According to DFT-HSE06, the chromium titanium molybdenum nitride CrTi₃MoN₅ in I4mm (remark: not the ground state) has a calculated bandgap energy of 0.00 eV. At the DFT-PBE level, AgAlO2 in R3m (at 4.5 GPa) shows a cell length a of 2.869 Å, a unit cell dimension c of 18.22 Å, a mass density of 6.398 g/cc, an average nearest-neighbour interatomic distance of 1.980 Å, a minimum distance from Al to its nearest neighbors of 1.906 Å and a first-shell Al bond distance (max.) of 1.943 Å. According to DFT-PBE, TaNb3N4 in Pmm2 has a VRH shear modulus G of 237.1 GPa, a modulus of elasticity (Hill average) of 569.8 GPa, a Poisson's ratio ν_H in the Hill approximation of 0.202, an aggregate compressional wave velocity V_P of 8.057 km/s and a polycrystalline transverse sound velocity of 4.924 km/s. According to LAK, In2Ga2S2TeSe in P3 (remark: doubtful: it includes the strain energy of another functional's geometry) has a relative energy E_rel (reference: P31m ordering) of -0.041 meV atom⁻¹. According to optB88-vdW, K₂ClBr in C2/m (+6.75% shear deformation between [100] and [010]) has a directional harmonic mean hole mass ⟨1/m_h*⟩⁻¹ of 1.553 m₀, an energy relative to the unstrained structure of 8.960 meV atom⁻¹ and a tangential stress of 1.295 GPa. According to SevenNet-l3i5 (machine-learned potential), SnSi3Ge4 in R3m (-2.25% biaxial strain in the (0001) plane) has an energy relative to the unstrained structure of 9.690 meV atom⁻¹ and a mean in-plane stress σ_∥ (positive = tensile) of -2.991 GPa. At the PET-OMat-S (machine-learned potential) level, Pb2ZrTiO6 in P4mm (-4.5% biaxial strain in the (001) plane, other dimensions held) shows an energy relative to the unstrained structure of 58.31 meV atom⁻¹ and a mean in-plane stress σ_∥ (positive = tensile) of -16.12 GPa. According to optB88-vdW, intermetallic TiTaAl₆ in C2/m (+1% (001) biaxial strain) has a N(E) within ~0.2 eV of E_F of 0.308 states/eV per atom.